Compound  Case  Method  Remark  Result
hydrogen-terminated silicon (110) with one Si-H bond per top-layer atom  etch step (*Si)SiF3 + HF(g) → *SiH + SiF4(g) (HF breaking the last Si-Si back bond; once the site has reacted with 2 HF), 1.25 nm² cell  HSE06-D3(BJ)//r2SCAN+rVV10 with a ωB97M-V cluster correction  r2SCAN+rVV10 missed its lab check on barriers; may include the relief of strain in an etched pit  reverse barrier (from the adsorbed products) 4.43 eV
Si0.5Ge0.5(100)-(2×1), with one Cl on each dimer atom  etch step (*Si)SiCl3 + HCl(g) → *SiH + SiCl4(g) (HCl breaking the last Si-Si back bond; once the site has reacted with 2 Cl2), 1.22 nm² cell  r2SCAN+rVV10  this method missed its lab check on barriers; a barrierless path may exist; a higher saddle may lie on the way; includes the strain of a crowded layer; one random arrangement of the alloy; other bonds change too; the saddle covers only a later part of the step; the saddle covers only part of the step  reverse barrier (from the adsorbed products) 2.81 eV
ordinary oxygen site in the vicinity of the interface of amorphous Al2O3 on amorphous InGaZnO4  6.6 Å into the amorphous InGaZnO4 from interface 2, total charge +1, reaction: O-H → H on another O, sought towards the channel's middle  HSE06  one path at one site in one model; may include a change elsewhere in the stack; the products have a lower arrangement; not checked against measurements  reverse barrier 0.70 eV; reaction energy (final less initial state) 0.67 eV
V_N near the Al2O3/Al0.25Ga0.75N(0001) interface  6.1 Å into the Al0.25Ga0.75N from interface 2, the N face, (000-1), of Al0.25Ga0.75N against Al2O3, total charge +2, reaction: H in the N vacancy → the vacancy + H on a nearby anion  r²SCAN  one path at one site in one model; the products have a lower arrangement; not checked against measurements  reverse barrier 0.72 eV; reaction energy (final less initial state) 1.52 eV
α-cristobalite SiO2(101) with 4.9 single Si-OH groups per nm²  reaction O-SiH(NMe2)2* → O-SiH(NMeCH2)* + HNMe2 (hydrogen transfer between ligands; following O-H* + SiH(NMe2)3 → O-SiH(NMe2)2* + HNMe2; the grafted Si is bonded to one O of the surface), 1.63 nm² cell  rev-vdW-DF2//r2SCAN+rVV10  not checked against measurements; a lower path may exist; other bonds change too  reverse barrier (from the adsorbed products) 1.13 eV
clean InP(110)  reaction CBr4(g) → CBr3* + Br* (dissociative adsorption; CBr3 goes to the P atom and Br to the In atom) at two top atoms that surface each other across a trough (bare In and bare P), 1.47 nm² cell  rev-vdW-DF2//r2SCAN+rVV10  r2SCAN+rVV10 missed its lab check on barriers; its electronic state is in doubt; other bonds change too  reverse barrier 1.70 eV
dangling bond of N3≡Ga• type near the Si3N4 interface with both polar faces of Al0.25Ga0.75N  0.6 Å into the Al0.25Ga0.75N from interface 1, the metal face, (0001), of Al0.25Ga0.75N against Si3N4, total charge 0, reaction: Ga• + H2 → Ga-H + H  r2SCAN+rVV10  one path at one site in one model; the released atom ends up bonded, not free; an end point may not be fully relaxed; more than one step, with one saddle converged; not checked against measurements  reverse barrier 0.04 eV
β-Si3N4(0001) with 6.0 NH2 and 6.0 NH per nm²  etch step (*N)2(*NH)Si(NH2) + HBr(g) → (*N)2(*NH)SiBr + NH3(g) (HBr replacing NH2), 1.50 nm² cell  rev-vdW-DF2//r2SCAN+rVV10  r2SCAN+rVV10 missed its lab check on barriers; a higher saddle may lie on the way; the saddle covers only a later part of the step; the saddle covers only part of the step  reverse barrier (from the adsorbed products) 1.34 eV
O-vacancy defect near the interface of an amorphous HfO2 film on amorphous In3GaZn2O8  1.2 Å into the amorphous HfO2 from interface 2, total charge +1, reaction: H in the O vacancy → the vacancy + H on a nearby anion  HSE06  one path at one site in one model; the products have a lower arrangement; not checked against measurements  reverse barrier 0.44 eV; reaction energy (final less initial state) 1.34 eV
V_N near the interfaces of Si3N4 on polar-terminated GaN  3.4 Å into the amorphous Si3N4 from interface 1, the Ga face, (0001), of GaN against Si3N4, total charge +2, reaction: H in the N vacancy → the vacancy + H on a nearby anion  HSE06  one path at one site in one model; not checked against measurements  reverse barrier 1.91 eV
near-interface As dangling-bond trap with Al, Ga and In back bonds (one of each) for Al2O3 on As-terminated In0.5Ga0.5As(001)  1.1 Å into the In0.5Ga0.5As from interface 1, the upper As-terminated (001) face of In0.5Ga0.5As against Al2O3, total charge -1, reaction: As-H + H in a bond of the channel → bare As + H2  r²SCAN  one path at one site in one model; the bonds that change differ from those named; the H2 is bound to the site; the end is hardly a minimum; not checked against measurements  reverse barrier 0.01 eV; reaction energy (final less initial state) 1.21 eV
Si dangling bond back-bonded to one Ge, one O and one Si near the interface of HfO2/SiO2 on Si0.75Ge0.25(001) pseudomorphically strained to Si  0.6 Å into the Si0.75Ge0.25 from interface 1, the upper (001) face of Si0.75Ge0.25 against SiO2, total charge 0, reaction: Si-H → H in one of that atom's back bonds  r²SCAN  one path at one site in one model; the end is hardly a minimum; the same calculation in HSE06 missed its lab check  reverse barrier 0.02 eV; reaction energy (final less initial state) 2.12 eV